DFT results

Crystal & System & Theory & Remark & Adsorption energy E_ads (negative = exothermic) [eV] \\
\hline
TiI4 on hydroxylated monoclinic ZrO2(-111) with 4.5 bridging OH per nm² & associative (non-dissociative) adsorption at 0.75 nm⁻² & ωB97M-V//r2SCAN+rVV10 & not checked against measurements; a bond of the surface opens & -3.00 \\
SiMe3(NHSiMe3) adsorbed on bare α-quartz SiO2(0001), closed by siloxane bridges & associative (non-dissociative) adsorption at 0.70 nm⁻² & r2SCAN+rVV10 & not checked against measurements & -0.50 \\